Calculated properties

Compound & Space group & System & Method & Remark & Result \\
\hline
chromium(III) iodide (CrI3) & P3112 & - & MACE-MPA-0+D3(BJ) (machine-learned potential) & - & volume 33.2 Å³/atom \\
C1 Ge1 Pb2 & R3m & N(C), substitution level 1/7 & PBE & - & substitution energy -1.13 eV \\
Pt4Te5S3 & - & sheet & PBE & doubtful & ionization energy 4.79 eV \\
Hf3 N4 Ti1 & Pm-3m & neutral V(N) (next to 4 Hf and 2 Ti), cell size N_atoms = 32 & PBEsol & - & density of states within about 0.4 eV of the Fermi level 0.380 states/eV per atom \\
sinoite (disilicon dinitride oxide) & - & B(Si), substitution level 1/12 & PBE & doubtful: it includes the strain energy of another functional's geometry & substitution energy 3.00 eV \\
CuS & Cmcm & (001) surface, 5.3 Å film & LDA & - & mean distance to the nearest neighbour 2.213 Å; distance between the film's outermost nuclei 2.860 Å; shortest distance between two atoms 2.213 Å \\
WSeTe & P-6m2 & neutral Te vacancy, 24-atom cell & LDA & - & theoretical widest gap near the Fermi level 0.326 eV; theoretical gap between filled and empty levels 0.326 eV \\
(111) L12 PtAu3 surface & - & 4.7 Å thin film & PBE & doubtful: the k-mesh, or the interpolation on it, may be too coarse & density of states within about 0.2 eV of the Fermi level 0.547 states/eV per atom \\
Mo1 Si2 Ti1 & Pmn21 & - & PBE & - & volume 14.6 Å³/atom \\
S1 Se2 Sn4 Te1 & - & freestanding sheet & PET-OMAD-S (machine-learned potential) & doubtful: the cell and its end members may not have kept one structure & energy of mixing from Sn2SSe and Sn2TeSe as such sheets 16.60 meV/atom \\
magnesium metasilicate (MgSiO3) & - & (001) slab, thickness ~7 Å, S replacing the outermost O atoms & PBE & - & theoretical band gap 1.74 eV \\
(10-11) Al4 Co1 surface & R-3m & 4.9 Å thin film & PW91 & - & density of states within about 0.2 eV of the Fermi level 0.523 states/eV per atom; spin polarisation near the Fermi level -1.48 %; largest spin moment on one atom 0.902 μB \\